Computed values

compound & symmetry & system & theory & remark & result \\
\hline
SiH2I2 adsorbed on Si-terminated NbSi2(10-12) precovered with 7.8 CH3 per nm² & - & 1.53 nm² cell & rev-vdW-DF2 & the surface itself rearranges; an adsorbed state may be short-lived; it may split as it lands; may include a further rebuilding of the surface & longest I-Si bond length within the adsorbate 2.46 Å; Si-H bond length within the adsorbate 1.49 Å \\
a-InZnO (In:Zn = 1:3) & - & Zn atom (with a share of the trapped electrons; neighbours O at 1.97, 2.09 and 2.12 Å; nearest metal In at 2.55 Å; 4.7 Å from the defect) at interstitial H (charge -1; as a hydroxyl; nearest metals In at 2.6 Å, Zn at 2.7 Å, In at 2.7 Å, Zn at 2.9 Å and Zn at 2.9 Å) & DFT-r2SCAN & not checked against measurements; a learned potential made the glass; it may ionize in a larger cell; metals trap two of the electrons, and in HSE06 such forms are almost never as stable as charge +1; includes a lasting rearrangement of the glass; without the cell's charged background, about 0.2 eV higher per unit of positive charge; with the core hole its sign may differ & initial-state Zn 1s binding-energy shift (relative to its element's mean in the defect-free film) 1.00 eV; initial-state Zn 1s binding-energy shift (relative to the same atom without the defect) 0.65 eV \\
reaction NiCpN* → Ni(Cp)* + N* on Al-terminated Ni2Al3(10-11) & - & - & rev-vdW-DF2 & this method puts whole depositions too far uphill & reaction energy (each species adsorbed separately) -1.73 eV \\
rutile SnO$_2$ & P4$_2$/mnm & substitutional Sb impurity at the Sn site paired with a substitutional Zn impurity at the Sn site, charge 0, spin 1/2, about Cs symmetry, nucleus: Sn with 6 O at 2.02 to 2.10 Å, 4.8 Å from the atom with the most spin, mean of 2 alike & r2SCAN on HSE06 geometries & the isotropic part lacks core polarization & isotropic ¹¹⁹Sn hyperfine coupling a 28.6 MHz; axial ¹¹⁹Sn hyperfine coupling b (A∥ = a + 2b) -0.66 MHz \\
(0001) surface of β-Si$_3$N$_4$ with OH and NH coverages of 6.0 and 6.0 nm⁻² & - & C atom (in C16H40N4Ta, which has no bond to the surface; bonded to 3 H and C; one of 9 alike) of reacted Ta(NtBu)(NEt2)3 (turned into C16H40N4Ta (with H from the slab, with no bond to the surface)), adsorbate coverage of 0.67 per nm² & r2SCAN ΔSCF on r2SCAN+rVV10 geometries & not checked against measurements; the surface is metastable, as it has a lower form; other products may be lower & core-level C 1s binding-energy shift (relative to C bonded to 3 H and C in gaseous Ta(NtBu)(NEt2)3, a mean over 9 such atoms) 0.89 eV; initial-state part of the C 1s shift (relative to C bonded to 3 H and C in gaseous Ta(NtBu)(NEt2)3, a mean over 9 such atoms) 1.48 eV; final-state (screening) part of the C 1s shift (relative to C bonded to 3 H and C in gaseous Ta(NtBu)(NEt2)3, a mean over 9 such atoms) -0.59 eV \\
amorphous In-Ga-Zn oxide (In:Ga:Zn = 3:2:1) & - & O atom (neighbours Ga at 1.85 Å (which has 4 O), Ga at 1.88 Å (4 O), Zn at 1.96 Å (5 O), In at 2.52 Å (6 O)), defect-free, quenched sample 3, 1 eV broadening, energy scale calibrated to ZnO's measured peak & LAK with a full core hole on r2SCAN geometries & not checked against measurements; a learned potential made the glass & peak cross-section of the O K-edge absorption (1st of 3 peaks) 1.05 Mb; peak cross-section of the O K-edge absorption (2nd of 3 peaks) 0.96 Mb; peak cross-section of the O K-edge absorption (3rd of 3 peaks) 0.79 Mb \\
zinc-blende InP & F-43m & N on P's site next to Si on In's site, charge +1, C3v symmetry, local vibrational mode: the 3rd highest of 6 & HSE06 at r2SCAN's lattice & may lie within the host's longitudinal optical band & harmonic wavenumber (64-site cell, one k-point) 360 cm-1 \\
H at an O vacancy site in amorphous In Ti oxide with In and Ti in the atomic ratio 5:1 & - & mean value over the sites & DD-PBE0 + transition-state theory with r2SCAN prefactors & a learned potential made the glass; not checked against measurements; in r2SCAN it would probably ionise first at some sites & log10 of the lowest-barrier hop's rate per second (charge +1, H moves among the metals, at 100 °C) -5.4; log10 of the lowest-barrier hop's rate per second (charge +1, H moves among the metals, at 250 °C) -0.1; log10 of the lowest-barrier hop's rate per second (charge +1, H moves among the metals, at 400 °C) 2.9 \\